| Compound | Symmetry | System | Method | Average distance from each atom to its closest neighbor [Å] | Distance between the top and bottom atomic planes of the slab [Å] | Closest atom–atom distance [Å] |
|---|---|---|---|---|---|---|
| Zn4CdSSe4 | I-4m2, No. 119 | (100) face, slab thickness = 4.0 Å | HSE06 | 2.369 | 2.916 | 2.249 |
| HfMoSb4 | Cm | (010) surface, 5.4 Å film | r2SCAN | 2.785 | 4.200 | 2.657 |